DFT results

| Crystal | Symmetry | Theory | Result |
|---|---|---|---|
| ZnY2Ge2 | P4/mbm | GGA-PBEsol | mean linear thermal expansion coefficient at room temperature (full QHA, PBEsol) 16.4 ppm/K; proportion of the expansion from γ > 0 modes offset by γ < 0 modes at room temperature in PBEsol 0.0 %; mismatch of mean α_L(300 K) with 21 × 10⁻⁶ K⁻¹ (DFT-PBEsol) 6.1 ppm/K |
| H3F6N | R-3 | r2SCAN+D4 | mass density 1.86 g cm⁻³; energy above the lowest-energy combination of other phases 16 meV/atom |
| ScZn2NaO4 | R3m | HSE | V/N 11.8 Å³ per atom |
| silver monoxide (AgO) | P4_2/mmc | r2SCAN, for the best-conducting or the mean polarisation | first plasmon energy E_p (best-conducting or mean polarisation) 1.63 eV |